DFT results

vdW-DF-cx predicts that Nb4Ir4Ga2BiSb (I-4) (remark: doubtful: it includes the strain energy of another functional's geometry) has a ΔH$_{mix}$ relative to Nb$_{2}$Ir$_{2}$GaBi (I-42d) and Nb$_{2}$Ir$_{2}$GaSb (I-42d) of 1.768 meV per atom.